DFT results

* rhombohedral FeNiTi₂O₆ (R3, #146): GGA-PBEsol magnetic moment per atom 0.6 μB per atom
* tetragonal ordered Na₀.₆₂₅Li₀.₃₇₅F (I4/mmm, #139): GGA-PBE (remark: doubtful: it includes the strain energy of another functional's geometry) mixing enthalpy with respect to Fm3̄m LiF and Fm3̄m NaF 61.14 meV atom⁻¹